Simulation summary

orthorhombic AgHg₂GaS₄ in Pmn2₁, No. 31 by r2SCAN+rVV10 → density 6.28 g/cm³, energy above competing phases 23 meV/atom, cohesive energy 2.91 eV/atom
cubic cobalt(II,III) sulfide in Fd3̄m, No. 227, interstitial C atom by r2SCAN meta-GGA → volume that one added C atom takes up 0.3 Å³, change of the cell's net moment with one C atom added 0.25 μB
orthorhombic Sr₂Al₃ in Fdd2, No. 43 by r2SCAN meta-GGA → density 3.05 g/cm³, energy above competing phases 64 meV/atom, cohesive energy 3.10 eV/atom, states at Fermi level 0.65 per eV per atom
pyrophanite (MnTiO3) in R-3 by HSE06 hybrid DFT → theoretical band gap 3.70 eV
triclinic Ca₈Ge₇PO₂₄ in P1̄, No. 2 by r2SCANh → net magnetic moment 0.00 μB/atom
Ba3O2Br in P-3m1, (01-11) surface by r2SCAN meta-GGA → surface energy 0.27 J/m2
orthorhombic Ho₅Os₂Te₂ in Cmce, No. 64 by HSE06 hybrid DFT (remark: 4f levels left out) → theoretical band gap 0.00 eV
rhombohedral CuAlP₂S₆ in R3, No. 146 by HSE06 hybrid DFT → theoretical band gap 3.19 eV
tetragonal TiMo₂ in I4/mmm, No. 139 by r2SCAN meta-GGA → density 8.46 g/cm³, energy above competing phases -17 meV/atom, cohesive energy 5.46 eV/atom, states at Fermi level 0.71 per eV per atom
orthorhombic YAsTe in Pnma, No. 62 by r2SCAN+rVV10 → shear modulus 48 GPa, Young's modulus 118 GPa
SmVO4 in I41/amd by r2SCAN meta-GGA (remark: 4f moments left out) → net magnetic moment 0.00 μB/atom
Ge2SiSe6 in C2/c, (11-1) surface by r2SCAN+rVV10 → ionization energy 5.78 eV
triclinic CsTe₄Se₂ in P1, No. 1 by G0W0@r2SCAN (with r2SCAN's spin-orbit coupling added) → theoretical least direct gap by G0W0 with spin-orbit coupling 1.40 eV, theoretical excess of the least direct gap over the band gap by G0W0 with spin-orbit coupling 0.16 eV
FeCo4Ga3 in P4/mmm by r2SCAN meta-GGA → net magnetic moment 0.00 μB/atom
(110) Heusler Co₂FeGe surface in Fm3̄m, No. 225 by RPBE → adsorption energy of whole CO in RPBE -1.55 eV
(110) cubic Nb₆IrGa surface in Pm3̄, No. 200 by r2SCAN meta-GGA → work function 4.01 eV
Cu3SiTe4 in I-42m, (102) surface by r2SCAN meta-GGA (remark: on (102), with the saddle 0.38 eV below the gas) → barrier to splitting gaseous NH3 in r2SCAN 0.00 eV
(111̄) monoclinic TmNi₃Zn₉ surface in C2/m, No. 12, NM calculation by r2SCAN meta-GGA → surface energy 1.45 J/m2
tetragonal AgZn₂InTe₄ in I4̄2m, No. 121 by r2SCAN meta-GGA → density 5.74 g/cm³, energy above competing phases 11 meV/atom, cohesive energy 2.62 eV/atom
triclinic Al₇RhRu₈O₃₂ in P1̄, No. 2 by HSE06 hybrid DFT → theoretical band gap 0.00 eV
cubic elemental tin in Fm3̄m, No. 225 by r2SCAN meta-GGA → formation energy 0.25 eV/atom; vs experiment: Sn (grey, Fd-3m): formation enthalpy = -2.1 kJ/mol (298 K)
monoclinic Y₁₅GaGe₁₆O₅₆ in Cm, No. 8 by HSE06 hybrid DFT → theoretical band gap 5.01 eV
tetragonal GeSiS₄ in I4̄, No. 82 by r2SCAN+rVV10 → volume 22.5 Å³/atom
Sr2ErBiO6 in P21/c by r2SCAN meta-GGA → formation energy -2.70 eV/atom